First-principles data

With HSE, we obtain for PtS in P42/m, tetragonal (+0.75% equibiaxial strain in (001)) a lowest zone-center optical phonon frequency (negative if imaginary) of 84.90 cm^-1. With PET-OMat-S (machine-learned potential), we obtain for AlB5P5As in Pm, monoclinic (ε = +2% along [010], all other strain components zero) a lowest zone-center optical phonon frequency (negative if imaginary) of 86.81 cm^-1. Calculations on MnIr2Ga in P4/mmm, tetragonal with HSE yield a lowest zone-center optical phonon frequency (negative if imaginary) of 98.10 cm^-1. Calculations on LiZrPdIn in F-43m, cubic with SevenNet-l3i5 (machine-learned potential) yield a lowest zone-center optical phonon frequency (negative if imaginary) of 129.7 cm^-1.